Computed values

r²SCAN+rVV10 shifted to the HSE06 gap gives ordered In₀.₅Ga₀.₅PS₄ (space group P222, no. 16) an a-axis refractive index at 589 nm of 2.23, a refractive index for 589 nm light polarised parallel to the b-axis of 2.25 and a refractive index at 589 nm for light polarized along c of 2.09. r²SCAN gives Rb₆ThF₁₂ (space group R3̄, no. 148) a net magnetization of 0.1 Bohr magnetons per atom. r²SCAN predicts that Ca2PtGe (space group P21/m) has an elastic tensor component C11 of 97.5 GPa, an elastic tensor component C12 of 51.8 GPa, an elastic tensor component C13 of 35.9 GPa, an elastic tensor component C22 of 95.4 GPa, an elastic tensor component C23 of 27.0 GPa and an elastic tensor component C33 of 77.8 GPa. r²SCAN+rVV10 gives KTl2UTe4 (space group P2/m) a minimum uranium–tellurium bond distance d_min of 3.00 Å, a minimum thallium–tellurium bond distance d_min of 3.22 Å and a minimum potassium–tellurium bond distance d_min of 3.39 Å. r²SCAN gives Mg₆NiPd₅ (space group Cmmm, no. 65) a bare conduction-electron plasma energy Ep of 6.47 eV, a minimum unscreened plasma energy over polarizations of 5.79 eV, a lowest volume plasmon energy Ep of 12.76 eV, a −Re(ε)/Im(ε) at a wavelength of 633 nm of 0.84, a solar absorptance of an opaque sample of 28 % and a fraction of daylight transmitted by a 10-nm-thick film of 36 %. r²SCAN predicts that MgZrO3 (space group Pnma) has a Vzz at the Mg nucleus of -1.67 ×10²¹ V/m², a Mg quadrupolar asymmetry parameter ηQ of 0.21, a magnitude of CQ(Mg) of 8.02 MHz, a highest-frequency Mg NQR line of 2.38 MHz, a Vzz at the Zr nucleus of 7.93 ×10²¹ V/m² and a Zr quadrupolar asymmetry parameter ηQ of 0.24. HSE06 predicts that NaBa₄Al₂B₈O₁₈Cl₃ (space group P4₂nm, no. 102) has a calculated Eg of 6.1 eV. r²SCAN+rVV10 gives Cs₂U₂SnTe₆ (space group C2/m, no. 12) a band center ε_5s − E_VBM of occupied Sn states of -5.59 eV, a Sn 5p orbital occupancy per atom of 1.8, a Te 5s orbital occupancy per atom of 1.7, a band center ε_5s − E_VBM of occupied Te states of -10.66 eV, a Te 5p orbital occupancy per atom of 4.5 and a band center ε_5p − E_VBM of occupied Te states of -2.11 eV. r²SCAN+rVV10 predicts that C₆H₁₀Cl₆O₂ (space group P2₁/c, no. 14) has a minimum carbon–hydrogen bond distance d_min of 1.09 Å, a minimum carbon–oxygen bond distance d_min of 1.43 Å and a minimum carbon–chlorine bond distance d_min of 1.77 Å. r²SCAN predicts that NbV₂Pd₉ (space group P4/mmm, no. 123) has a Vzz at the Nb nucleus of -0.85 ×10²¹ V/m², a Nb quadrupolar asymmetry parameter ηQ of 0.00, a magnitude of CQ(Nb) of 6.58 MHz, a highest-frequency Nb NQR line of 1.10 MHz, a Vzz at the V nucleus of 2.11 ×10²¹ V/m² and a V quadrupolar asymmetry parameter ηQ of 0.00. r²SCAN predicts that Pt₆ZnBi (space group P4/mmm, no. 123) has an elastic tensor component C11 of 271 GPa, an elastic tensor component C12 of 178 GPa, an elastic tensor component C13 of 174 GPa, an elastic tensor component C33 of 262 GPa, an elastic tensor component C44 of 61.5 GPa and an elastic tensor component C66 of 69.3 GPa. r²SCAN gives MnPaSeS₂ (space group P2₁/m, no. 11) a Vzz at the Mn nucleus of -2.36 ×10²¹ V/m², a Mn quadrupolar asymmetry parameter ηQ of 0.09, a magnitude of CQ(Mn) of 18.8 MHz, a highest-frequency Mn NQR line of 5.65 MHz, a Vzz at the Se nucleus of -4.04 ×10²¹ V/m² and a Se quadrupolar asymmetry parameter ηQ of 0.28. r²SCAN predicts that SrSn2 (space group Fd-3m) has a Vzz at the Sr nucleus of 0.00 ×10²¹ V/m², a Vzz at the Sn nucleus of 11.0 ×10²¹ V/m² and a Sn quadrupolar asymmetry parameter ηQ of 0.00. r²SCAN predicts that ErNiAl₂ (space group Cmcm, no. 63) has an interband ε2 at 0.5 eV of 38, an interband ε2 at 0.75 eV of 26, an interband ε2 at 1 eV of 18, an interband ε2 at 1.25 eV of 27, an interband ε2 at 1.5 eV of 32 and an interband ε2 at 2 eV of 19. r²SCAN gives MnFeOTe (space group P21/m) a Mn 3d PDOS at EF (states/eV/Mn atom) of 0.083, a Fe 3d PDOS at EF (states/eV/Fe atom) of 0.64, an O 2p PDOS at EF (states/eV/O atom) of 0.056, a Te 5s PDOS at EF (states/eV/Te atom) of 0.002 and a Te 5p PDOS at EF (states/eV/Te atom) of 0.20. r²SCAN gives LiTlUS₃ (space group Cmcm, no. 63) a hole effective density of states (Nv) at room temperature of 3e+20 cm^-3, an energy offset ΔE to the next same-spin valence band of 0.00 eV and an E_VBM − E_VBM(opposite spin) of 1.17 eV.